{"compound": "4H-SiC", "system": "nearest-neighbor Sc_{Si}–C_{Si} pair, 4H polytype, charge 0, spin 1/2, on the hexagonal site of Si and the quasi-cubic site of Si, about Cs symmetry, nucleus: Si with 4 C at 1.84 to 1.88 Å, 1.86 Å from the atom with the most spin, mean of 2 alike", "method": "r2SCAN on HSE06 geometries", "remark": "the isotropic part lacks core polarization", "isotropic HFCC of ²⁹Si [MHz]": 29.2, "silicon-29 dipolar hyperfine coupling constant (A∥ − A_iso)/2 [MHz]": 0.57}
{"compound": "Si", "system": "nearest-neighbor Se_{Si}–Al_{Si} pair, charge 0, spin 1/2, about C3v symmetry, nucleus: Si with 4 Si at 2.35 to 2.36 Å, 5.83 Å from the atom with the most spin, mean of 3 alike", "method": "PBEsol on HSE06 geometries", "remark": "probably depends on the cell's size; the isotropic part lacks core polarization", "isotropic HFCC of ²⁹Si [MHz]": -18.1, "silicon-29 dipolar hyperfine coupling constant (A∥ − A_iso)/2 [MHz]": -0.26}